Calculated properties

amorphous HfO2 with 6.7 OH per nm², HfCl4 adsorbed on a full inhibitor layer of 1-hexyne (bound by BuCCH + OH* → C6H9* + H2O; 5.0 per nm²), less one molecule per cell,, 1.19 nm² cell by transition-state theory on HSE06-D3(BJ)//r2SCAN+rVV10 (remark: not checked against measurements; it binds more strongly between the inhibitors; one patch of a glass that a learned potential made; rates may be too high at low temperature; with estimated vibrations) => Arrhenius E_des for intact molecular desorption at 250 °C 0.58 eV, decadic logarithm of the molecular desorption rate constant in s⁻¹ at 150 °C 9.5, decadic logarithm of the molecular desorption rate constant in s⁻¹ at 250 °C 10.9, decadic logarithm of the molecular desorption rate constant in s⁻¹ at 350 °C 11.8
bare Ru(0001), reaction CoCp2 → C10H9Co* + H* (by C-H scission; CoCp2 = bis(cyclopentadienyl)cobalt) at a full inhibitor layer of butanethiol (bound by BuSH → C4H9S* + ½ H2; 5.7 per nm²), 1.57 nm² cell, gas at 10 Pa by transition-state theory on optB88-vdW//r2SCAN+rVV10 (remark: not checked against measurements; a structure isn't fully relaxed; from a constrained structure, not a true saddle; the inhibitors move aside, over an unknown barrier; with estimated vibrations) => Arrhenius activation energy referenced to the adsorbed state at 250 °C 5.11 eV, log10 of the surface reaction rate constant relative to the adsorbed state, k in s⁻¹, T = 250 °C -37.5, log10 of the reaction probability per impingement at T = 250 °C -47.9
bare copper(111), reaction C2H5S2* → C2H5S* + S* at a full inhibitor layer of 1,2-ethanedithiol (bound by ethanedithiol → C2H5S2* + ½ H2; 6.1 per nm²), 1.48 nm² cell by transition-state theory on r2SCAN+rVV10 (remark: this method missed its lab check on layers' densities and losses; a surface atom is also pulled from its site; with estimated vibrations) => common logarithm of the preexponential factor (in s⁻¹) of the forward rate constant at 250 °C 13.3, log10 k_fwd (k_fwd in s⁻¹) at 250 °C 1.4
α-cristobalite SiO2(101) surface with 4.9 Si-H groups per nm², reaction Si-H* + RuO4 → Si-(RuO4·H)*, 1.63 nm² cell, gas at 10 Pa by transition-state theory on optB88-vdW//r2SCAN+rVV10 (remark: r2SCAN+rVV10 missed its lab check on sticking probabilities; a lower, reacted state exists) => log10(r_net / s⁻¹) per site at 150 °C, competing reactions neglected -0.3, log10(r_net / s⁻¹) per site at 250 °C, competing reactions neglected -0.1, log10(r_net / s⁻¹) per site at 350 °C, competing reactions neglected 0.1, log10(r_net / s⁻¹) per site at 450 °C, competing reactions neglected 0.3
clean (100)-oriented TiN surface, reaction [C2H5S2]* + MoCl5 → Cl* + [C2H5S2]MoCl4* at a full inhibitor layer of 1,2-ethanedithiol (bound by ethanedithiol → C2H5S2* + ½ H2; 3.4 per nm²), 1.78 nm² cell by r2SCAN+rVV10 (remark: not checked against measurements; the reference layer relaxed to a lower form) => ETS relative to the separated reactants -1.26 eV, energy of the adsorbed products relative to the separated reactants -2.04 eV
bare tungsten(110), reaction MoF6 → MoF6* (between the inhibitors) at a full inhibitor layer of ethanol (bound by EtOH → C2H5O* + ½ H2; 6.7 per nm²), 1.48 nm² cell by r2SCAN+rVV10 (remark: not checked against measurements; the adsorbed precursor is ionized, so this holds only at about one per cell; the top may be a constrained point on the way into the layer) => Ea from the adsorbed state 0.66 eV